HSE06 ΔSCF on r²SCAN+rVV10 geometries predicts that a surface Hf atom (bonded to 6 O, and to F of the adsorbate; 1.3 Å below the adsorbate-free surface's top heavy atom) beside reacted SiMe3F (split into C3H9Si (on O) and F (on Hf)) on clean m-HfO2(-111) (adsorbate coverage of 0.76 per nm²) (remark: its lab check passed, but had no case like this; other products may be lower; less sure for a transition metal in a compound) has a hafnium 4f7/2 core-electron binding energy shift (ΔCEBE) from the same level in the substrate of 0.10 eV.
r²SCAN+rVV10 predicts that (0001)-oriented AlN with OH (θ = 0.75) and H2O (θ = 0.25) preadsorbed on separate top Al atoms, plus HCl adsorbed at an areal density of 6.0 × 10¹⁴ cm⁻² (surface area of 1.00 nm² per cell) (remark: a rebuilt layer, which a real surface needn't reach; the polar slab has an unscreened field; the starting surface has a lower form) has a modification-induced vacuum level shift, measured against the potential deep inside the slab of 1.27 eV.
HSE06 gives an O atom (bonded to 3 Si at 1.79 to 1.80 Å; 4.9 Å from the defect's centre; 4.7 Å into the amorphous SiO2 from the interface) at an O vacancy (charge +2; 2.0 Å into the amorphous SiO2 from the interface) in a stack of monoclinic HfO2(001) slab supported on non-crystalline SiO2 (remark: one small model of the interface; atoms move off their sites) an IAO atomic charge of oxygen in the electronic ground state of -0.85 e.
harmonic transition-state theory on r²SCAN+rVV10//rev-vdW-DF2 gives the elementary step SiBrN(CH3)2* → N(CH3)2* + SiBr* over the Si termination of C49-TiSi2(021) indexed with a < c < b (remark: the same calculation in rev-vdW-DF2 missed its lab check on barriers) a decadic logarithm of the forward rate coefficient in s⁻¹ at 200 °C of 10.0, a decadic logarithm of the forward rate coefficient in s⁻¹ at 300 °C of 10.5, a decadic logarithm of the forward rate coefficient in s⁻¹ at 400 °C of 11.0 and a log10 of the reverse rate constant in s⁻¹ at 300 °C, per site at unit coverages of 6.4.
r²SCAN+rVV10//rev-vdW-DF2 gives SiH3N(CH3)2 adsorbed on Ni/Si-terminated NiSi(111) precovered with 1.9 dmap per nm² (1.54 nm² cell, dmap: 1-dimethylamino-2-propoxide) (remark: the same calculation in rev-vdW-DF2 missed its lab check on clean surfaces; an adsorbed state may be short-lived; it may split as it lands; the layer has a lower arrangement that the search missed; the clean surface's cell may differ in width; it binds differently on the clean surface) an adsorption energy penalty vs. the clean surface (positive = weaker binding) of 0.26 eV.
HSE06 on r²SCAN geometries predicts that an O atom (bonded to 3 Ga; 2.97 Å from the defect) at an O vacancy (charge +2; the missing O was bonded to 3 Ga; nearest metals Ga at 2.1 Å, Ga at 2.1 Å, Ga at 2.6 Å, Ga at 2.8 Å and Zn at 2.9 Å) in amorphous oxide of Ga and Zn in the atomic ratio 2:1 (remark: such values missed their lab check; a learned potential made the glass) has a C_Q(¹⁷O) of 6.03 MHz.
B3LYP-D4/C-PCM with no outer waters predicts that the aqueous [Ni(C6H5N3)2(H2O)4]²⁺ ion (octahedral, triplet, ligand bound by 2 ring N, protonated at ring N ×2; ligand, in any protonation state: benzotriazole) has a bond length d(Ni–N) to the ligand's ring donor atom of 2.060 Å and a Ni–OH2 bond length of 2.114 Å.
r²SCAN with semicore states gives an O atom (bonded to 1 In, 1 Ga and 2 Zn at 1.90 to 2.16 Å) in amorphous 4:1:1 indium-gallium-zinc oxide (defect-free quenched configuration #6) (remark: such values missed their lab check; a learned potential made the glass) a C_Q(¹⁷O) of -3.15 MHz.